First-principles data

* trigonal MgHg₂Te₃ [P3m1], neutral vacancy on the Mg sublattice (site 1 of 2), supercell of 48 atoms: DFT-r2SCAN (remark: doubtful) net spin magnetic moment per cell 0.443 Bohr magnetons, largest single-site spin moment (m_max) 0.059 Bohr magnetons